Simulation summary

Crystal  System  Method  Remark  Mo 3d5/2 binding energy (referenced to the Fermi level, calibrated to one measured line) [eV]  Mo 3d5/2 binding energy shift relative to the substrate peak [eV]
bare (110)-oriented molybdenum surface  surface Mo atom (bonded to 10 Mo, and to Si of the adsorbate; level with the adsorbate-free surface's top heavy atom; one of 4 alike) beside reacted SiCl2 (split into Si (on Mo) and 2 × Cl (on Mo)), surface coverage 0.89 nm⁻²  PBEsol ΔSCF on r2SCAN+rVV10 geometries  its lab check passed, but had no case like this; other products may be lower  227.63  -0.26